r²SCAN gives VMoNi14 (P4/mmm) a maximum sphere-projected spin moment of 0.79 μB.
r2SCAN+rVV10 predicts that Na$_3$PaU$_2$Se$_6$ (No. 12) has a maximum sphere-projected spin moment of 2.63 μB.